Calculated properties

Q: What does r²SCAN+rVV10 give for S4 Se1 Sn1 Ta2 (P-1, #2)?
A: The average volume per atom is 22 A^3/atom.

Q: What does r²SCAN+rVV10 give for the (010) surface of K2 Mg1 Te2 (Ibam, #72)?
A: The VBM depth below vacuum (semi-local functional) is 4.28 eV and the semilocal EA is 1.32 eV.

Task: estimate the r2SCAN result for K1 Nb3 O9 Pd1 (Pnc2, #30).
Answer: modulus of elasticity in shear 67 GPa and elastic modulus 172 GPa

Q: What does r2SCAN give for the (011) surface of KAgGa2O4 (Pc) (remark: may be polar)?
A: The surface energy σ is 0.9 J m-2.

Task: estimate the a learned potential, on slabs that it relaxed and DFT didn't result for B-niobia (C2/c, #15).
Answer: average surface energy of the equilibrium crystal shape from slabs relaxed with a machine-learned potential rather than DFT 1.12 J m-2, area fraction of the dominant facet family in the Wulff shape (MLIP-relaxed slabs, no DFT relaxation) 26 %, equilibrium morphology flatness from MLFF-optimised slabs without DFT re-optimisation 1.06, elongation of the equilibrium crystal shape from slabs relaxed with a machine-learned potential rather than DFT 1.32 and Wulff shape sphericity (MLIP-relaxed slabs, no DFT relaxation) 0.93

Q: What does derived from HSE06+D3, and from the study of doping limits (r²SCAN, against HSE06's band edges) give for Al2 Ge1 Se1 (I-42d, #122)?
A: The separation of the n-type and p-type Fermi-level pinning energies is 1.11 eV.

Task: estimate the HSE06 result for As2 Ca2 Sr6 Te5 (R-3m, #166).
Answer: calculated min. direct gap 2.66 eV and calculated band gap with SOC 2.13 eV

Q: What does HSE06, as a correction to r²SCAN+rVV10 give for the (11-20) surface of Mg3 Te4 Zn1 (P3m1, #156)?
A: The HSE06 ionization potential is 5.55 eV and the electron affinity (EA) from the HSE06 hybrid functional is 4.42 eV.

Q: What does r²SCAN+rVV10 give for Cd4 S1 Te3 (R3m, #160)?
A: The formation enthalpy is -0.5 eV atom⁻¹.

Task: estimate the PBEsol result for C5 Sn3 Ta3 V4 (R3m, #160) (compare: mixture).
Answer: PBEsol equilibrium volume 12.99 A^3/atom, energy of formation ΔEf (GGA-PBEsol) -0.452 eV atom⁻¹ and maximum local magnetic moment (PBEsol) 0.00 μB

Q: What does r2SCAN give for Ga1 Ir1 (P2_13, #198)?
A: The magnetic moment is 0.0 μB per atom.

Q: What does a fit to the RPA's screening (on r²SCAN's bands) give for Be1 Mg1 S2 (I-42d, #122)?
A: The screening parameter μ is 1.26 Å⁻¹.

Task: estimate the r²SCAN+rVV10 result for the (102) surface of Al1 Cd1 Ga1 Se4 (I-4, #82).
Answer: surface energy σ 0.7 J m-2

Q: What does r²SCAN+rVV10 give for B1 F5 Sn1 (P2_1, #4)?
A: The calculated band gap is 5.1 eV.

Q: What does r2SCAN give for Hf2RuSb2 (P-4m2)?
A: The average volume per atom is 23 A^3/atom.

Task: estimate the r²SCAN+rVV10 result for P3 Rb1 Th2 (P-3m1, #164).
Answer: formation enthalpy -1.3 eV atom⁻¹

Task: estimate the r2SCAN result for Pt1 Ru1 Zn6 (Fm-3m, #225).
Answer: bulk modulus 152 GPa

Task: estimate the r2SCAN result for InSnNb2S4 (P3m1).
Answer: average volume per atom 21 A^3/atom

Q: What does PBEsol give for Li2 N7 Zr5 (I4/mmm, #139)?
A: The bulk modulus is 221 GPa.

Task: estimate the r²SCAN+rVV10 result for Ge4Se (Cmcm).
Answer: volumetric mass density 5.19 g cm⁻³, energy above the convex hull of competing phases 37 meV/atom, atomisation energy per atom 3.85 eV atom⁻¹ and DOS at the Fermi level 0.02 per eV per atom

Task: estimate the r2SCAN result for Mn5RuN2 (Cmmm).
Answer: volumetric mass density 7.04 g cm⁻³, energy above the convex hull of competing phases 32 meV/atom, atomisation energy per atom 4.39 eV atom⁻¹ and DOS at the Fermi level 0.26 per eV per atom

Q: What does r2SCAN give for Ga3 Ho6 Ni13 (P-3m1, #164)?
A: The average volume per atom is 15 A^3/atom.

Task: estimate the PBEsol result for the (100) surface of La1 Nb3 O9 (Pna2_1, #33).
Answer: surface energy σ 0.9 J m-2

Task: estimate the r2SCAN result for MnHf4N5 (I4/m).
Answer: volumetric mass density 12.17 g cm⁻³, energy above the convex hull of competing phases 21 meV/atom, atomisation energy per atom 6.94 eV atom⁻¹ and DOS at the Fermi level 0.19 per eV per atom

Task: estimate the r²SCAN+U result for Fe2 Ga1 Mn1 O6 (P-1, #2).
Answer: highest magnetic moment on any atom 3.88 μB, saturation magnetization 0.00 T and energy gain of the FM state over the most stable alternative spin configuration -152 meV per magnetic atom

Q: What does HSE06 give for magnesium ferrite (C222_1, #20)?
A: The calculated min. direct gap is 3.44 eV.

Task: estimate the r2SCAN result for O4 Si1 V2 (Pmma, #51).
Answer: average volume per atom 10 A^3/atom

Q: What does the study of adsorption in HSE06+D4 (starting from r²SCAN's structures) give for the (110) surface of chalcopyrite magnesium silicon arsenide (slab: large)?
A: The H adsorption energy (HSE06+D4) is 0.03 eV.

Q: What does r2SCAN give for the (100) surface of nickel monophosphide (Cmc2_1, #36) (spin-unpolarized)?
A: The WF is 5.1 eV.

Q: What does r2SCAN give for As3 Fe1 (P2_1/c, #14)?
A: The average volume per atom is 18 A^3/atom.

When CuAlO2 (delafossite, R-3m) is measured, the density is 5.06 g/cm³.
Q: What does r2SCAN give for 2H-copper(I) aluminate?
A: The volumetric mass density is 5.14 g cm⁻³, the energy above the convex hull of competing phases is -27 meV/atom and the atomisation energy per atom is 5.58 eV atom⁻¹.

Q: What does r²SCANh give for Cr1 Ga1 Ge15 Ru15 (R3, #146)?
A: The highest magnetic moment on any atom is 3.10 μB and the saturation magnetization is 0.00 T.